optB88-vdW//rev-vdW-DF2 predicts that the reaction TiF4* → TiF3* + F* on Al-terminated Al3Ti(110) precovered with 7.1 CH3 per nm² (1.4 nm² cell) (remark: the same calculation in rev-vdW-DF2 missed its lab check on clean surfaces' barriers; the surface itself rearranges; the layer rearranges into a lower form than its reference; an adsorbed state may be short-lived; the layer has a lower arrangement that the search missed; counts from the reactant's rearranged layer; the top may be too high, as its layer is in a higher form than the reactant's; the search may have missed a lower arrangement of the layer; the layer is metastable) has an ETS − EIS, with the adsorbed reactant as initial state of 1.33 eV.
rev-vdW-DF2 gives the reaction HCl* → Cl* + H* on Ir(111) precovered with 7.8 Cl per nm² (1.03 nm² cell) (remark: this method missed its lab check on clean surfaces' barriers; the search may have missed a lower arrangement of the layer) an ETS − EIS, with the adsorbed reactant as initial state of 0.64 eV, a reverse reaction barrier with respect to separately adsorbed products of 0.64 eV and an ETS relative to the gas-phase reactant of 0.42 eV.
RPBE//rev-vdW-DF2 gives C2H5* → CH3* + CH2* on the Si/Ti-terminated C54-TiSi2(131) surface, indexed with a < b < c an ETS − EIS, with the adsorbed reactant as initial state of 1.26 eV.
rev-vdW-DF2 predicts that the reaction Ni(CH2CHCH2)(Cp)* → Ni(Cp)* + CH2CHCH2* on Al/Ni-terminated NiAl(110) precovered with 22.4 Ni per nm² (simulation cell of 0.94 nm² in the surface plane) (remark: this method missed its lab check on clean surfaces' barriers; the surface itself rearranges; the program warned about an electronic state; an adsorbate's ring lies on the surface, and has nearly left its metal; an adsorbed state may be short-lived; the layer rearranges into a higher form than its reference, and a lower one may exist; only an estimate, as no saddle converged) has an ETS − EIS, with the adsorbed reactant as initial state of 0.19 eV.
rev-vdW-DF2 predicts that the reaction Al(C2H5)3* → Al(C2H5)2* + C2H5* on Al/Sc-terminated Al3Sc(111) precovered with 2.5 acac per nm² (2.03 nm² cell, acac: acetylacetonate) (remark: this method missed its lab check on clean surfaces' barriers; the layer rearranges into a higher form than its reference, and a lower one may exist) has an ETS − EIS, with the adsorbed reactant as initial state of 0.66 eV.
rev-vdW-DF2 predicts that the reaction Hf(HBr)(NH2)Br2* → Hf(NH2)Br2* + HBr* on Hf/N-terminated HfN(100) (remark: this method missed its lab check; a structure isn't fully relaxed; a bond is so stretched that an adsorbate may be little more than its pieces; freeing the products takes more than this barrier; the barrier may be far too high, as the path may not begin at the reactant's lowest pose; only an estimate, as no saddle converged; a reactant or product has no intact minimum) has an ETS − EIS, with the adsorbed reactant as initial state of 0.42 eV.
RPBE//rev-vdW-DF2 gives the reaction Ru(C6H6)(tmm)* → Ru(C6H6)* + tmm* on Ru(0001) precovered with 7.5 CO per nm² (1.59 nm² cell, tmm: trimethylenemethane) (remark: the path may rise further; only an estimate, as no saddle converged; the reactant is unbound in this method, so this means little) an ETS − EIS, with the adsorbed reactant as initial state of 5.09 eV.
RPBE//rev-vdW-DF2 predicts that SiClCH3* → CH3* + SiCl* on the Si-terminated HfSi(210) surface (b < c < a) has an ETS − EIS, with the adsorbed reactant as initial state of 1.41 eV.